When an O vacancy with added 2 F near the interface of amorphous SiO2 on amorphous InGaZnO4 (1.2 Å into the amorphous InGaZnO4 from interface 2) is calculated with HISS (remark: one site in one model; not checked against measurements), the −ΔE for the capture of 2 free F atoms, with q = 0 before and after capture is 9.08 eV and the binding energy against dissociation into 2 free F atoms (positive = bound), at EF = EC of amorphous InGaZnO4 is 9.08 eV.
When near-interfacial V_O defect containing 2 added F atoms, a-Al2O3 on a-InGaZnO4 (at a depth of 1.5 Å in amorphous InGaZnO4 from interface 1) is calculated with HISS (remark: one site in one model; the carrier is trapped on other atoms nearby; not checked against measurements), the −ΔE for the capture of 2 free F atoms, with q = 0 before and after capture is 10.13 eV and the binding energy against dissociation into 2 free F atoms (positive = bound), at EF = EC of amorphous InGaZnO4 is 10.13 eV.
When near-interfacial V_O defect containing 2 added F atoms, a-HfO2 on a-InGaZn4O7 (at a depth of 6.7 Å in amorphous InGaZn4O7 from interface 1) is calculated with HSE (remark: one site in one model; a lower structure may be missing; a nearby site is lower; a lower state of another sort isn't counted; not checked against measurements), the E_bind(2 F) referenced to free atoms, positive for binding, at EF = EV of a-InGaZn4O7 is 2.99 eV, the E_bind(2 F) referenced to free atoms, positive for binding, at EF = midgap of a-InGaZn4O7 is 5.47 eV and the binding energy against dissociation into 2 free F atoms (positive = bound), at EF = EC of amorphous InGaZn4O7 is 7.94 eV.
We ran r²SCAN on near-interfacial V_O defect containing 2 added F atoms, a-Al2O3 on a-InGaZn4O7 (at a depth of 5.2 Å in amorphous Al2O3 from interface 1) (remark: one site in one model; a nearby site is lower; a lower state of another sort isn't counted; includes a wider rearrangement of the stack; a lower structure may be missing; not checked against measurements) and found that its E_bind(2 F) referenced to free atoms, positive for binding, at EF = EV of a-InGaZn4O7 is 6.29 eV, its E_bind(2 F) referenced to free atoms, positive for binding, at EF = midgap of a-InGaZn4O7 is 7.61 eV and its binding energy against dissociation into 2 free F atoms (positive = bound), at EF = EC of amorphous InGaZn4O7 is 8.93 eV.
We ran HISS on near-interfacial V_O defect containing 2 added F atoms, a-HfO2 on a-InGa3Zn2O8 (at a depth of 0.1 Å in amorphous HfO2 from interface 2) (remark: one site in one model; the defect moves or rebonds away from this site; a lower structure may be missing; not checked against measurements) and found that its E_bind(2 F) referenced to free atoms, positive for binding, at EF = midgap of a-InGa3Zn2O8 is 5.73 eV and its binding energy against dissociation into 2 free F atoms (positive = bound), at EF = EC of amorphous InGa3Zn2O8 is 9.54 eV.
When near-interfacial V_O defect containing 2 added F atoms, a-HfO2 on a-InGaZnO4 (at a depth of 6.3 Å in amorphous InGaZnO4 from interface 1) is calculated with r²SCAN (remark: one site in one model; a nearby site is lower; a lower state of another sort isn't counted; a lower structure may be missing; not checked against measurements), the E_bind(2 F) referenced to free atoms, positive for binding, at EF = EV of a-InGaZnO4 is 6.21 eV, the E_bind(2 F) referenced to free atoms, positive for binding, at EF = midgap of a-InGaZnO4 is 7.73 eV and the binding energy against dissociation into 2 free F atoms (positive = bound), at EF = EC of amorphous InGaZnO4 is 9.24 eV.